DFT results

Compound; Case; Functional; Remark; Al 2p3/2 core-level binding energy (CLBE, from the surface's pre-adsorption vacuum level, aligned to one measured peak) [eV]
amorphous Al2O3 bearing 7.2 OH groups per square nanometer; "surface Al atom (bonded to 4 O, and to F of the adsorbate; 2.4 Å below the adsorbate-free surface's top heavy atom) beside intact adsorbed MoF6, θ = 0.90 nm⁻²"; HSE06 ΔSCF on r2SCAN+rVV10 geometries; "its lab check passed, but had no case like this; one small patch, and a learned potential made the glass; the surface is metastable, as it has a lower form; includes a rearrangement of the slab; its calibration, in a metal, may not carry over; at best metastable, as a reacted form is lower; a bond of the surface opens"; 80.20